Computed values

Calculations on Zr2PdAuGa2 (space group P-6m2, No. 187) (1 + 1 superlattice) with GGA-PBEsol yield a S-wave velocity of the polycrystalline material of 2.482 km s⁻¹ and an elastic Debye temperature θD of 320.4 K.

With GGA-PBEsol, we obtain for ordered SrSi0.5Ge0.5O3 (space group Pmma, No. 51) (2 + 2 superlattice) a S-wave velocity of the polycrystalline material of 4.867 km s⁻¹ and an elastic Debye temperature θD of 733.9 K.

Calculations on Ni2BC (space group Amm2, No. 38) (1 + 1 superlattice) with GGA-PBEsol yield a S-wave velocity of the polycrystalline material of 2.574 km s⁻¹ and an elastic Debye temperature θD of 437.0 K.